hexagonal BaAuAs (space group No. 187); HSE06; incompressibility 56 GPa
tetragonal BaPdZn<sub>2</sub>Si (space group No. 107); PBEsol; incompressibility 74 GPa
RbKBr2F2 (space group Cmcm); HSE06; incompressibility 20 GPa
monoclinic Si<sub>2</sub>GeGa (space group No. 8); PBEsol; incompressibility 53 GPa